When Ir7In (space group Fm-3m) is calculated with MACE-MPA-0 (machine-learned potential), the longitudinal sound speed in the polycrystalline material is 5.213 km s⁻¹, the polycrystalline shear wave velocity is 2.831 km s⁻¹ and the Debye temperature derived from elastic moduli is 381.8 K.
When Ag1 As1 Ba1 Sr1 (space group No. 216) is calculated with PET-MAD-S 1.6 (machine-learned potential), the longitudinal sound speed in the polycrystalline material is 3.356 km s⁻¹, the polycrystalline shear wave velocity is 1.851 km s⁻¹ and the Debye temperature derived from elastic moduli is 196.3 K.
We ran PBEsol on Ta5VRhSb (space group Pmm2) and found that its longitudinal sound speed in the polycrystalline material is 4.658 km s⁻¹, its polycrystalline shear wave velocity is 2.316 km s⁻¹ and its Debye temperature derived from elastic moduli is 301.6 K.
We ran r2SCAN on Fe1 Pt2 Ti1 (space group No. 139) and found that its longitudinal sound speed in the polycrystalline material is 5.052 km s⁻¹, its polycrystalline shear wave velocity is 2.755 km s⁻¹ and its Debye temperature derived from elastic moduli is 375.6 K.